1. Nb5As6 (space group P63/mmc): DFT (r2SCAN) E_form -0.60 eV/atom
2. Ac2S3 (space group Pnma): hybrid DFT (HSE06) calculated electronic band gap 2.12 eV